DFT results

Formula	System	Theory	Remark	+1/0 CTL referenced to the VBM of amorphous In2O3 [eV]
O vacancy with 2 N in place of 2 O beside it near the interface of amorphous HfO2 on amorphous In2O3	0.6 Å into the a-In2O3 from interface 1	HSE06	one site in one model; one charge is only metastable; the glass itself may hold the carrier; includes a wider rearrangement of the stack; this method missed its lab check	2.67